First-principles data

r2SCAN ΔSCF on r2SCAN+rVV10 geometries gives a surface O atom (bonded to H and Si, and to Hf of the adsorbate; level with the adsorbate-free surface's top heavy atom) beside intact adsorbed Hf(OEt)4 on α-cristobalite SiO2(101) with 4.9 single silanols per nm² (coverage 0.61 per nm²) (remark: its lab check passed, but had no case like this; at best metastable, as a reacted form is lower) an O 1s core-level binding energy (CLBE, from the surface's pre-adsorption vacuum level, aligned to one measured peak) of 538.81 eV, an O 1s core-level shift with respect to the substrate line of 0.84 eV, an initial-state component of the O 1s binding energy shift with respect to the substrate line of 0.72 eV and a final-state contribution to the O 1s core-level shift relative to the substrate peak of 0.12 eV. PBEsol ΔSCF on r2SCAN+rVV10 geometries predicts that a surface O atom (bonded to Hf, and to Hf of the adsorbate; 0.1 Å above the adsorbate-free surface's top heavy atom) beside the adsorbed product of the step (O)2HfCl2* + H2O → (O)2HfCl(OH)* + HCl (earlier: HfCl4 binds at O-H and loses Cl as HCl, then the grafted group loses Cl as HCl to another O-H) on hydroxyl-covered monoclinic HfO2(-111) with OH densities of 2.3 nm⁻² (terminal) and 2.3 nm⁻² (bridging) (surface coverage 0.76 nm⁻²) (remark: its lab check passed, but had no case like this; the product may have lower forms) has an O 1s core-level binding energy (CLBE, from the surface's pre-adsorption vacuum level, aligned to one measured peak) of 535.21 eV and an O 1s core-level shift with respect to the substrate line of -0.14 eV.